We ran LAK on cubic strontium difluoride [Fm3̄m] (using the r²SCAN-relaxed structure) and found that its theoretical band gap is 7.3 eV.
We ran DFT (LDA) on Li₂In₂GeS₆ [Cc] and found that its theoretical least direct gap is 1.78 eV. As measured, it has a band gap of 3.45 eV.